Simulation summary

compound & case & functional & remark & areal net Bader charge density of the lower TaN slab [e/nm²] & net Bader charge per unit area of the upper Rh [e/nm²] \\
\hline
the N-terminated rock-salt TaN(111) / fcc Rh(111) junction & listed from the bottom up, matched at 3:4 surface cells, strained by up to 0.1%, each crystal's close-packed rows turned from the last one's by 30° & r2SCAN & an idealized interface; a layer is distorted or partly rebuilt & 4.6 & -4.6 \\